Simulation summary

Cd₂ZnS₂Se (space group I4̄m2), (001) in-plane biaxial strain of +1%, no out-of-plane cell relaxation by WC → energy relative to the unstrained structure 1.819 meV atom⁻¹, mean in-plane stress (negative in compression) 1.275 GPa